O/Ir(111) with 11.8 O atoms nm⁻² adsorbed on the originally clean surface, reaction H2O(g) → O(surface) + H2(g), 0.76 nm² slab cell by rev-vdW-DF2//r²SCAN+rVV10 (remark: r2SCAN+rVV10 missed its lab check; a rebuilt layer, which a real surface needn't reach) → mean ΔE_rxn from zero up to this coverage 0.99 eV